First-principles data

RbV₄O₁₀ (rubidium vanadium oxide) (space group No. 71) / r2SCAN meta-GGA / volume: 20.8 Å³/atom
W₁₆Ta₁₆O₈₇Te (space group No. 160) / HSE06 hybrid DFT / calculated band gap with spin-orbit coupling: 2.02 eV
Ca₄Hf₃Ta₂N₁₀ (calcium hafnium tantalum nitride) (space group No. 12) / r2SCAN meta-GGA / volume: 13.2 Å³/atom
Nd2Ni2In (space group I41/amd), (107) surface, no spin / r2SCAN meta-GGA / surface energy: 1.12 J/m2
HgSb₂O₆ (space group No. 162) / r2SCAN+rVV10 / magnetic moment: 0.00 μB/atom
Al₁₂Ga₄SiAs₁₅ (space group No. 217) / r2SCAN meta-GGA / shear modulus: 38 GPa / Young's modulus: 97 GPa
Rb₂Ge₂S₅ (space group No. 15) / r2SCAN+rVV10 / formation energy: -0.92 eV/atom
SrPd₃O₆ (strontium palladium oxide) (space group No. 65), (021) slab / r2SCAN meta-GGA / surface energy: 0.84 J/m2
Sr2ScO3F (space group P4/nmm) / an estimate of Ce³⁺'s light (r2SCAN+U ΔSCF and a learned potential's force constants) / estimated Stokes shift of Ce³⁺: 0.73 eV / estimated width of each of Ce³⁺'s two emission bands at 300 K: 335 meV
gamma-calcium metaphosphate / r2SCAN meta-GGA / bulk modulus: 66 GPa
Cd₂BaTl₃Cl₃F₆ (space group No. 63) / HSE06 hybrid DFT / calculated least direct gap: 3.34 eV
Ta₄Ba₃KCs₅O₁₆ (space group No. 38), NSP calculation / r2SCAN+rVV10 / formation energy: -2.79 eV/atom
Al₂Mg₃BaSi₂O₁₀F₂ (space group No. 2) / r2SCAN meta-GGA / formation energy: -3.35 eV/atom
PbI₂ (plumbous iodide) (space group No. 194) / HSE06+D3 / magnetic moment: 0.00 μB/atom
Ni₅Ge₃ (nickel germanide) (space group No. 15), (31-3) slab, NSP calculation / r2SCAN meta-GGA / work function: 4.83 eV
V₇HfGd₇SiO₃₂(110) surface (space group No. 23) / r2SCAN meta-GGA / surface energy: 0.69 J/m2
NbO₂ (niobium(IV) oxide) (space group No. 88), (110) slab / r2SCAN meta-GGA / surface energy: 1.05 J/m2
Mg-Hg-In compound Mg₆HgIn (space group No. 187) / r2SCAN meta-GGA / formation energy: -0.13 eV/atom
Ni₂Sc₂O₇ (nickel scandium oxide) (space group No. 227) / HSE06 hybrid DFT / calculated least direct gap: 2.00 eV
NaRh3O6 (space group Cmcm) / r2SCAN meta-GGA / bulk modulus: 65 GPa
Mn2FeVN4 (space group P4/mmm) / r2SCAN meta-GGA / formation energy: -0.57 eV/atom
CsIrGa₄Sb₂ (cesium iridium gallium antimonide) (space group No. 123) / r2SCAN meta-GGA / density: 6.86 g/cm³ / energy above competing phases: 52 meV/atom / cohesive energy: 3.42 eV/atom / states at Fermi level: 0.32 per eV per atom
HfTa2WPbB4 (space group Immm) / r2SCAN meta-GGA / volume: 13.4 Å³/atom
GaIr2O6 (space group P42/mnm) / r2SCAN meta-GGA / bulk modulus: 260 GPa